IrWO5 [Amm2], N substituting for O (next to 2 W), 2.86% N by PBEsol → density of states within about 0.4 eV of the Fermi level 0.256 states/eV per atom
MgZrSb$_{2}$(10$\bar{1}$0) slab [P$\bar{3}$m1, trigonal], 10.6 Å film by r2SCAN → mean distance to the nearest neighbour 2.892 Å, distance between the film's outermost nuclei 9.596 Å, shortest distance between two atoms 2.824 Å
Li4ScIn3Te8 [C2/m] by r2SCAN → electron effective mass 0.16 m_e
Zr$_{3}$Ti$_{2}$NbNi$_{9}$ [Cm, monoclinic] by r2SCAN → computed band gap 0.0 eV
ZrTi2Pd3GeSi2 [Cm] by r2SCAN (remark: doubtful) → electron effective mass 1.02 m_e
Cd4Hg2S5Te [C222], neutral S vacancy (site 1 of 3), 24-atom cell by GW (G0W0 from r²SCAN) → computed widest gap near the Fermi level 2.067 eV, computed gap between filled and empty levels 2.067 eV
Fe$_{2}$Ni$_{7}$ [P$\bar{6}$2m, hexagonal] by PBEsol+DMFT → largest lasting moment of a d shell in the paramagnet 2.362 μB, largest instantaneous moment of a d shell 2.656 μB
MgSc$_{5}$Pt$_{4}$(1 1 0) slab [P4/mmm, tetragonal], 9.4 Å film by HSE12s → work function 3.7 eV
Cd$_{5}$SSe$_{4}$ [C2/m, monoclinic] by PBEsol → formation energy -0.5 eV/atom
Ta$_{2}$TiO$_{6}$ [P4$_{2}$/mnm, tetragonal] by PBEsol+DMFT → largest lasting moment of a d shell in the paramagnet 1.774 μB, largest instantaneous moment of a d shell 1.997 μB
Ta2VPd9 [P4/mmm], neutral Pd-on-Ta antisite, 24-atom cell by PBEsol (remark: not the ground state) → density of states within about 0.4 eV of the Fermi level 0.619 states/eV per atom, spin polarisation near the Fermi level 52.05 %, net spin moment of the cell 2.811 μB, largest spin moment on one atom 1.813 μB
BeAg2SnS4 (beryllium silver tin sulfide) [#121] by HSE06 → computed widest gap near the Fermi level 1.506 eV, computed gap between filled and empty levels 1.506 eV
LaPtGeSi [P2$_{1}$/m, monoclinic] by r²SCAN+D3(BJ)-ATM+SOC → computed band gap 0.0 eV
Sc$_{2}$ZnSnN$_{4}$ [Pm, monoclinic], Mg dopant on a Zn site, 1 in 4 by DD-r²SCANH → computed widest gap near the Fermi level 2.381 eV, computed gap between filled and empty levels 2.381 eV
ScZr$_{9}$In$_{2}$ [P4/mmm, tetragonal], neutral Sc on the In site, 24-atom cell, from the pure elements by MACE-MPA-0 (machine-learned potential) → formation energy 1.2 eV
Ta$_{2}$Nb$_{5}$MoAsP$_{7}$ [P1, triclinic], far pair by HSE06 (remark: doubtful: it includes the strain energy of another functional's geometry) → interaction energy of the pair (negative for attraction) -0.059 eV